BaYB₁₂ (P4/mmm, tetragonal), neutral native yttrium interstitial (Yᵢ), 28-atom cell; r²SCAN; density of states within about 0.4 eV of the Fermi level: 0.141 states/eV per atom
Pt₉CuZn₂ (P4/mmm, tetragonal), gallium dopant on a zinc site (Ga_Zn), 1 in 8; r²SCAN; density of states within about 0.4 eV of the Fermi level: 0.736 states/eV per atom
Sc3CuAl2 (P4/mmm); WC; density of states within about 0.4 eV of the Fermi level: 0.708 states/eV per atom
YCoRuGe2 (I-4m2), As substituting for Ge, 25% As; GGA-PBEsol; density of states within about 0.4 eV of the Fermi level: 0.483 states/eV per atom
Y₃Ru₂Ni (P4/mmm, tetragonal); vdW-DF2; density of states within about 0.4 eV of the Fermi level: 0.520 states/eV per atom
Hf₃C₂Si (P6₃/mmc, hexagonal); HSE12s; density of states within about 0.4 eV of the Fermi level: 0.237 states/eV per atom; shear modulus (Hill average): 141.3 GPa; Young's modulus (Hill average): 340.9 GPa; elastic constant C11: 371.6 GPa; elastic constant C12: 100.1 GPa; elastic constant C13: 109.0 GPa
Sc3Cu4Si4 (C2/m); r²SCAN; density of states within about 0.4 eV of the Fermi level: 0.237 states/eV per atom
HfPtNiZn (F-43m); BEEF-vdW; density of states within about 0.4 eV of the Fermi level: 0.604 states/eV per atom
Zr₂PtNiGe₄ (Pm, monoclinic); TM; density of states within about 0.4 eV of the Fermi level: 0.453 states/eV per atom
V₂CoAl (I4/mmm, tetragonal), neutral vanadium monovacancy (v_V) (next to 4 Al, 2 Co and 8 V), 32-atom cell; r2SCAN+rVV10 (remark: doubtful); density of states within about 0.4 eV of the Fermi level: 0.738 states/eV per atom; spin polarisation near the Fermi level: 7.05 %; net spin moment of the cell: 7.434 μB; largest spin moment on one atom: 0.985 μB
CaZn2GaSi (I-4m2), Cd substituting for Ga, 1 in 5; r²SCAN; density of states within about 0.4 eV of the Fermi level: 0.249 states/eV per atom
La₃YIn₄ (P4/mmm, tetragonal), neutral indium on the lanthanum site (In_La) (8-fold site), 32-atom cell; OFR2; density of states within about 0.4 eV of the Fermi level: 0.750 states/eV per atom
PuRu₂Si₂ (I4/mmm, tetragonal), lanthanum dopant on a plutonium site (La_Pu), 1 in 5; LDA; density of states within about 0.4 eV of the Fermi level: 1.550 states/eV per atom; spin polarisation near the Fermi level: 65.84 %; net spin moment of the cell: 20.31 μB; largest spin moment on one atom: 4.811 μB
MgZr₄InC₂ (P6̄m2, hexagonal), neutral indium monovacancy (V_In), 32-atom cell; HSE; density of states within about 0.4 eV of the Fermi level: 0.443 states/eV per atom
A15 Mo₃Sn; SOGGA; density of states within about 0.4 eV of the Fermi level: 0.571 states/eV per atom
MgY₂Rh₄P₃ (C222, orthorhombic), hafnium dopant on an yttrium site (Hf_Y), 1 in 6; GGA-PBEsol (remark: doubtful: it relaxed to a cell whose proportions differ from the given one's by over 8%); density of states within about 0.4 eV of the Fermi level: 0.460 states/eV per atom
Ta₂AlC MAX phase (P6₃/mmc, hexagonal), platinum dopant on an aluminum site (Pt_Al), 1 in 8; GGA-PBEsol; density of states within about 0.4 eV of the Fermi level: 0.360 states/eV per atom
YTaGe (P4/nmm, tetragonal), indium dopant on a germanium site (In_Ge), 1 in 8; r2SCAN+SOC; density of states within about 0.4 eV of the Fermi level: 0.696 states/eV per atom
ZrNb₂Si₂C₅ (P3m1, trigonal), boron dopant on a carbon site (B_C) (next to 4 Nb), 1 in 20; r²SCAN; density of states within about 0.4 eV of the Fermi level: 0.252 states/eV per atom
Ge₂Si₂C (Imm2, orthorhombic), boron dopant on a silicon site (B_Si) (site 1 of 4), 1 in 20; r²SCAN; density of states within about 0.4 eV of the Fermi level: 0.091 states/eV per atom
Hf₃ZrCN₃ (Pm3̄m, cubic); MS-B86bl; density of states within about 0.4 eV of the Fermi level: 0.278 states/eV per atom
Ag₉Cu₃Sn₄ (Pm, monoclinic), neutral silver monovacancy (V_Ag) (site 2 of 9), 32-atom cell; HSE (remark: doubtful: the k-mesh, or the interpolation on it, may be too coarse); density of states within about 0.4 eV of the Fermi level: 0.258 states/eV per atom
Zr₆IrTe₂ (P31m, trigonal); r2SCAN+rVV10; density of states within about 0.4 eV of the Fermi level: 0.628 states/eV per atom
SrCu₂O₃ (Cmmm, orthorhombic), bismuth dopant on a strontium site (Bi_Sr), 1 in 6; r²SCAN; density of states within about 0.4 eV of the Fermi level: 0.311 states/eV per atom
HfNiSi₂ (P4/nmm, tetragonal), gold dopant on a nickel site (Au_Ni), 1 in 8; MS-B86bl; density of states within about 0.4 eV of the Fermi level: 0.587 states/eV per atom
Ti2W2N3 (I4/mmm); r²SCAN; density of states within about 0.4 eV of the Fermi level: 0.347 states/eV per atom
AgRa₂ReS₅O (I4mm, tetragonal); OFR2; density of states within about 0.4 eV of the Fermi level: 0.637 states/eV per atom; energy of mixing from AgRa2ReO6 and AgRa2ReS6 in the Fm-3m structure: -14.52 meV/atom
Ta₁₀Ga₆C (P3̄1m, trigonal); HSE12s; density of states within about 0.4 eV of the Fermi level: 0.384 states/eV per atom
ordered ZrIn₀.₅Al₀.₅ (I4̄m2, tetragonal), cadmium dopant on an indium site (Cd_In), 11.1% Cd; GGA-PBEsol; density of states within about 0.4 eV of the Fermi level: 0.668 states/eV per atom
Sc3Rh4Ga (R-3m), neutral Ga vacancy, 32-atom cell; r2SCAN+SOC; density of states within about 0.4 eV of the Fermi level: 0.306 states/eV per atom
Ba₅Ag₂Sn (Fmmm, orthorhombic), neutral native silver interstitial (Agᵢ), 32-atom cell; WC; density of states within about 0.4 eV of the Fermi level: 0.838 states/eV per atom
ordered Hf₀.₈Zr₀.₂S₁.₆Te₀.₄ (P3m1, trigonal), neutral zirconium on the hafnium site (Zr_Hf) (site 4 of 4), 45-atom cell; rev-vdW-DF2 (remark: doubtful); density of states within about 0.4 eV of the Fermi level: 0.242 states/eV per atom